Calculated properties

compound	space group	case	method	remark	result
wurtzite AlN	-	pair made of a Si dopant on an Al site and a N vacancy, charge -3, spin 1/2, about Cs symmetry, nucleus: N with 3 Al at 1.80 to 1.82 Å, 2.66 Å from the atom with the most spin, mean of 2 alike	HSE06 hybrid DFT	-	¹⁴N isotropic hyperfine coupling constant 27.1 MHz; axial part b of the ¹⁴N hyperfine interaction (A∥ = a_iso + 2b) 4.54 MHz; Voronoi spin population of the atom 0.094 electrons; PAW-sphere s spin population of the atom 0.010 electrons; l = 1 component of the spin population in the atom's PAW sphere 0.061 electrons
hexagonal BN	-	pair made of an O dopant on a N site and a B vacancy, at the measured lattice, charge -1, spin 1/2, about C2v symmetry, nucleus: N with 2 B at 1.39 to 1.40 Å, with the most spin, mean of 2 alike	r2SCAN on HSE06 geometries	in a test radical the isotropic part was over 25% off the all-electron value	¹⁴N isotropic hyperfine coupling constant 104 MHz; axial part b of the ¹⁴N hyperfine interaction (A∥ = a_iso + 2b) 22.0 MHz
beta-N4Si3	P6_3/m	pair made of an Al dopant on a Si site and a Si-on-N antisite defect, charge +1, spin 1/2, on the N site with 3 Si at a mean 1.73 Å, about C1 symmetry, nucleus: N with 2 Si at 1.70 to 1.71 Å and 1 Al at 1.78 Å, 2.94 Å from the atom with the most spin	r2SCAN on HSE06 geometries	this charge is never the stable one; in a test radical the isotropic part was over 25% off the all-electron value	¹⁴N isotropic hyperfine coupling constant 25.7 MHz; axial part b of the ¹⁴N hyperfine interaction (A∥ = a_iso + 2b) 4.33 MHz
wurtzite GaN	P63mc	Sc on Ga's site next to Zn on Ga's site, charge 0, spin 1/2, about Cs symmetry, nucleus: N with 2 Ga at 1.91 Å, 1 Zn at 1.97 Å and 1 Sc at 2.06 Å, 3.25 Å from the atom with the most spin	HSE06 hybrid DFT	-	¹⁴N isotropic hyperfine coupling constant 3.43 MHz; axial part b of the ¹⁴N hyperfine interaction (A∥ = a_iso + 2b) 4.69 MHz; e²Qq/h (¹⁴N) -1.28 MHz; η_EFG 0.31; Voronoi spin population of the atom 0.088 electrons; PAW-sphere s spin population of the atom 0.002 electrons